Crystal; Symmetry; Case; measured; Method; Result
SrCo2Ge2; I4/mmm; -; -; BEEF-vdW; electronic DOS in a window of about ±0.2 eV centered on the Fermi energy 0.526 states/eV per atom
ZrAgAl; No. 187; +0.75% [0001] uniaxial strain; -; DFT-LDA; "electronic DOS in a window of about ±0.2 eV centered on the Fermi energy 0.695 states/eV per atom; Fermi velocity averaged over the Fermi surface 3.610 10⁵ m/s"
NbWAl; No. 42; -; -; HSE; electronic DOS in a window of about ±0.2 eV centered on the Fermi energy 0.272 states/eV per atom
WRuCoNi; No. 47; +1% equibiaxial strain in (001); -; r2SCAN+rVV10; "electronic DOS in a window of about ±0.2 eV centered on the Fermi energy 0.625 states/eV per atom; Fermi velocity averaged over the Fermi surface 3.581 10⁵ m/s; near-EF spin polarization 23.19 %; largest local magnetic moment (spin contribution) 1.227 Bohr magnetons; elastic strain energy 3.592 meV/atom; average in-plane normal stress (+ tensile, − compressive) 4.221 GPa"
CaCuPtSi₂; No. 119; +2.4% equibiaxial strain in (001); -; vdW-DF3-opt1; "electronic DOS in a window of about ±0.2 eV centered on the Fermi energy 0.429 states/eV per atom; elastic strain energy 7.715 meV/atom; average in-plane normal stress (+ tensile, − compressive) 3.383 GPa"
SrPtZn₂; No. 166; -; -; HSE; "electronic DOS in a window of about ±0.2 eV centered on the Fermi energy 0.420 states/eV per atom; Fermi velocity averaged over the Fermi surface 6.868 10⁵ m/s"
ScWO₄; No. 65; -; -; GGA-PBEsol; "electronic DOS in a window of about ±0.2 eV centered on the Fermi energy 0.341 states/eV per atom; isotropic shear modulus μ (Hill approximation) 88.22 GPa; VRH-averaged elastic modulus E 232.7 GPa; ν (Hill average) 0.319; vL (polycrystal) 6.857 km s⁻¹; transverse sound velocity vt of the polycrystalline aggregate 3.538 km s⁻¹"
MgTaPt₂; No. 123; -; -; HSE03+SOC; "electronic DOS in a window of about ±0.2 eV centered on the Fermi energy 0.308 states/eV per atom; Fermi velocity averaged over the Fermi surface 6.999 10⁵ m/s"
BaPdAgCd; No. 160; -; -; WC; "electronic DOS in a window of about ±0.2 eV centered on the Fermi energy 0.456 states/eV per atom; Fermi velocity averaged over the Fermi surface 5.962 10⁵ m/s"
MgSnTe₂; No. 166; at 0.5 GPa; -; HSE; electronic DOS in a window of about ±0.2 eV centered on the Fermi energy 0.011 states/eV per atom
BaPd₂Pt₂Ag; No. 44; -; -; HSEsol; electronic DOS in a window of about ±0.2 eV centered on the Fermi energy 0.321 states/eV per atom
Ti₄GaSi; No. 97; -; -; GGA-PBEsol; "electronic DOS in a window of about ±0.2 eV centered on the Fermi energy 0.832 states/eV per atom; isotropic shear modulus μ (Hill approximation) 81.59 GPa; VRH-averaged elastic modulus E 204.0 GPa; c11 204.5 GPa; c12 100.6 GPa; c13 88.83 GPa"
LaGe₂Al₂; No. 139; -; -; SCAN; electronic DOS in a window of about ±0.2 eV centered on the Fermi energy 0.374 states/eV per atom
NbTiSi; P-62m; -; -; r2SCAN+rVV10; electronic DOS in a window of about ±0.2 eV centered on the Fermi energy 0.745 states/eV per atom
1T-TaS₂; -; (0001) plane strained biaxially by +2.4%, remaining dimensions unchanged; -; LDA (VWN)+SOC; "electronic DOS in a window of about ±0.2 eV centered on the Fermi energy 0.621 states/eV per atom; Fermi velocity averaged over the Fermi surface 4.501 10⁵ m/s"
CsCl-type MnRh; -; -; MnRh (tetragonal CuAu (L1_0) type, P4/mmm): ordered moment 2.3 μB (for Mn, 77 K, neutron diffraction); r2SCAN+rVV10; "electronic DOS in a window of about ±0.2 eV centered on the Fermi energy 0.823 states/eV per atom; Fermi velocity averaged over the Fermi surface 3.999 10⁵ m/s; near-EF spin polarization 70.89 %; largest local magnetic moment (spin contribution) 3.693 Bohr magnetons"
SrHg₂Ga₂; No. 139; -; -; PBEsol+D3(BJ); electronic DOS in a window of about ±0.2 eV centered on the Fermi energy 0.380 states/eV per atom
VAu; No. 65; -; -; AM05; "electronic DOS in a window of about ±0.2 eV centered on the Fermi energy 1.131 states/eV per atom; Fermi velocity averaged over the Fermi surface 2.497 10⁵ m/s"
FeGa₂Si; No. 194; -2.4% equibiaxial strain in (0001); -; HISS; "electronic DOS in a window of about ±0.2 eV centered on the Fermi energy 0.249 states/eV per atom; elastic strain energy 23.26 meV/atom; average in-plane normal stress (+ tensile, − compressive) -12.53 GPa"
Co₂SiGe₂; No. 164; -; -; HSE12s+SOC; electronic DOS in a window of about ±0.2 eV centered on the Fermi energy 0.244 states/eV per atom
VPt; No. 123; -; -; OFR2; "electronic DOS in a window of about ±0.2 eV centered on the Fermi energy 0.662 states/eV per atom; Fermi velocity averaged over the Fermi surface 4.668 10⁵ m/s"
GaPbS; No. 166; -; -; optPBE-vdW; electronic DOS in a window of about ±0.2 eV centered on the Fermi energy 0.613 states/eV per atom
CsCl-type VRu; -; +1.5% [111] uniaxial strain; -; GW (G0W0@PBEsol); "electronic DOS in a window of about ±0.2 eV centered on the Fermi energy 1.707 states/eV per atom; Fermi velocity averaged over the Fermi surface 2.611 10⁵ m/s"
Ni₃S₂; No. 155; -; -; r2SCAN-L; electronic DOS in a window of about ±0.2 eV centered on the Fermi energy 0.431 states/eV per atom